Ti3AgAl4 (P2/m), neutral Al vacancy (next to 2 Ag, 4 Al and 6 Ti), 32-atom cell by r2SCAN -> average displacement of first-nearest-neighbor atoms away from the defect site -0.018 Å, maximum atomic displacement in the host lattice 0.115 Å
ordered YSc0.75In0.25N2 (R3m, rhombohedral), neutral N vacancy (VN) (site 5 of 8), 48-atom supercell by r2SCAN -> average displacement of first-nearest-neighbor atoms away from the defect site 0.110 Å, maximum atomic displacement in the host lattice 0.141 Å
VRuCoPt (Pmmm, orthorhombic), neutral Pt vacancy (Vac_Pt), 32-atom supercell by r2SCAN -> average displacement of first-nearest-neighbor atoms away from the defect site -0.078 Å, maximum atomic displacement in the host lattice 0.132 Å
barium hafnium sulfide (Cmcm, orthorhombic), neutral Ba vacancy (VBa), 30-atom supercell by r2SCAN -> average displacement of first-nearest-neighbor atoms away from the defect site 0.037 Å, maximum atomic displacement in the host lattice 0.156 Å
B-ditantalum pentoxide, neutral O vacancy (VO) (site 3 of 3), 28-atom supercell by r2SCAN -> average displacement of first-nearest-neighbor atoms away from the defect site -0.005 Å, maximum atomic displacement in the host lattice 0.127 Å
LaRh2NiGa4 (R-3m, rhombohedral), neutral Ga antisite on the Ni site (GaNi), 32-atom supercell by r2SCAN -> average displacement of first-nearest-neighbor atoms away from the defect site 0.044 Å, maximum atomic displacement in the host lattice 0.148 Å
Rb2MnCl5Br (I4mm, tetragonal), neutral Mn vacancy (VMn), 36-atom supercell by r2SCAN -> average displacement of first-nearest-neighbor atoms away from the defect site -0.183 Å, maximum atomic displacement in the host lattice 2.029 Å
Sr2Pd4Zn5 (Fmmm, orthorhombic), neutral Zn vacancy (VZn) (site 3 of 3), 33-atom supercell by r2SCAN -> average displacement of first-nearest-neighbor atoms away from the defect site 0.031 Å, maximum atomic displacement in the host lattice 0.126 Å
Cu2InAlS2Se2 (C2), neutral Al vacancy, 32-atom cell by r2SCAN -> average displacement of first-nearest-neighbor atoms away from the defect site -0.021 Å, maximum atomic displacement in the host lattice 0.188 Å
PdPtCo2Ge2 (P4mm, tetragonal), neutral Co antisite on the Pd site (CoPd), 24-atom supercell by r2SCAN -> average displacement of first-nearest-neighbor atoms away from the defect site -0.043 Å, maximum atomic displacement in the host lattice 0.309 Å
ScVF6 (Fm-3m), neutral F vacancy, 32-atom cell by r2SCAN -> average displacement of first-nearest-neighbor atoms away from the defect site 0.062 Å, maximum atomic displacement in the host lattice 0.232 Å
SnSi6 (C2/m, monoclinic), neutral Si vacancy (VSi) (site 4 of 6), 42-atom supercell by PBEsol -> average displacement of first-nearest-neighbor atoms away from the defect site -0.451 Å, maximum atomic displacement in the host lattice 1.140 Å
MgIn2SnO6 (R3, rhombohedral), neutral Mg antisite on the In site (MgIn) (site 2 of 2), 40-atom supercell by r2SCAN -> average displacement of first-nearest-neighbor atoms away from the defect site -0.040 Å, maximum atomic displacement in the host lattice 0.057 Å
Pt2CuAl (Pmmm, orthorhombic), neutral Al vacancy (VAl), 32-atom supercell by r2SCAN -> average displacement of first-nearest-neighbor atoms away from the defect site -0.028 Å, maximum atomic displacement in the host lattice 0.136 Å
ordered InGaS1.5Se1.5 (C2, monoclinic), neutral Se vacancy (VSe) (site 1 of 2), 30-atom supercell by r2SCAN -> average displacement of first-nearest-neighbor atoms away from the defect site 0.191 Å, maximum atomic displacement in the host lattice 0.324 Å
InAl3P3As (C2), neutral In vacancy, 48-atom cell by r2SCAN -> average displacement of first-nearest-neighbor atoms away from the defect site -0.331 Å, maximum atomic displacement in the host lattice 0.616 Å
Al6PAsSb4 (P1, triclinic), neutral Sb antisite on the As site (SbAs), 48-atom supercell by r2SCAN -> average displacement of first-nearest-neighbor atoms away from the defect site 0.148 Å, maximum atomic displacement in the host lattice 0.159 Å
RuAuZn2 (P4/mmm, tetragonal), neutral Au antisite on the Zn site (AuZn), 32-atom supercell by r2SCAN -> average displacement of first-nearest-neighbor atoms away from the defect site 0.038 Å, maximum atomic displacement in the host lattice 0.064 Å
LaCuCdAs2 (P3m1, trigonal), neutral As vacancy (VAs) (4-fold site), 45-atom supercell by r2SCAN -> average displacement of first-nearest-neighbor atoms away from the defect site 0.053 Å, maximum atomic displacement in the host lattice 1.222 Å
In3Ga3As2Sb4 (P3m1, trigonal), neutral In vacancy (VIn) (site 1 of 3), 36-atom supercell by r2SCAN -> average displacement of first-nearest-neighbor atoms away from the defect site -0.511 Å, maximum atomic displacement in the host lattice 0.587 Å
AgAl7 (P4/mmm), neutral Al vacancy (site 4 of 4), 32-atom cell by r2SCAN -> average displacement of first-nearest-neighbor atoms away from the defect site -0.042 Å, maximum atomic displacement in the host lattice 0.058 Å
TlGe3SbTe5 (Cm, monoclinic), neutral Sb antisite on the Te site (SbTe) (site 1 of 5), 30-atom supercell by r2SCAN -> average displacement of first-nearest-neighbor atoms away from the defect site -0.102 Å, maximum atomic displacement in the host lattice 0.123 Å
Co4PtNi (Pmm2, orthorhombic), neutral Pt vacancy (VPt), 36-atom supercell by PBEsol -> average displacement of first-nearest-neighbor atoms away from the defect site -0.052 Å, maximum atomic displacement in the host lattice 0.077 Å
Ti2NbSn (P4/mmm, tetragonal), neutral Nb vacancy (VNb), 32-atom supercell by r2SCAN -> average displacement of first-nearest-neighbor atoms away from the defect site -0.020 Å, maximum atomic displacement in the host lattice 0.065 Å
α-iron(II) sulphate (Cmcm, orthorhombic), neutral Fe vacancy (VFe), 36-atom supercell by r2SCAN -> average displacement of first-nearest-neighbor atoms away from the defect site 0.184 Å, maximum atomic displacement in the host lattice 0.224 Å
CaAgAl6 (P4/mmm, tetragonal), neutral Ca vacancy (VCa), 32-atom supercell by r2SCAN -> average displacement of first-nearest-neighbor atoms away from the defect site -0.026 Å, maximum atomic displacement in the host lattice 0.068 Å
YTaAl (P4/nmm, tetragonal), neutral Al vacancy (VAl), 24-atom supercell by r2SCAN -> average displacement of first-nearest-neighbor atoms away from the defect site -0.033 Å, maximum atomic displacement in the host lattice 0.106 Å
Ta2CrB6 (P6/mmm), neutral Cr vacancy, 36-atom cell by PBEsol -> average displacement of first-nearest-neighbor atoms away from the defect site -0.042 Å, maximum atomic displacement in the host lattice 0.051 Å
Fe2Ir9Rh (P4/mmm, tetragonal), neutral Rh vacancy (VRh), 48-atom supercell by r2SCAN -> average displacement of first-nearest-neighbor atoms away from the defect site -0.041 Å, maximum atomic displacement in the host lattice 0.046 Å
HfNiAl5 (P4/mmm, tetragonal), neutral Ni vacancy (VNi), 28-atom supercell by r2SCAN -> average displacement of first-nearest-neighbor atoms away from the defect site -0.051 Å, maximum atomic displacement in the host lattice 0.055 Å
Hf2Pd9Sn (P4/mmm, tetragonal), neutral Hf antisite on the Pd site (HfPd) (site 4 of 4), 24-atom supercell by r2SCAN -> average displacement of first-nearest-neighbor atoms away from the defect site 0.040 Å, maximum atomic displacement in the host lattice 0.188 Å
ordered In0.625Ga0.375Te (I4/mmm, tetragonal), neutral In vacancy (VIn) (site 2 of 2), 32-atom supercell by r2SCAN -> average displacement of first-nearest-neighbor atoms away from the defect site 0.093 Å, maximum atomic displacement in the host lattice 0.121 Å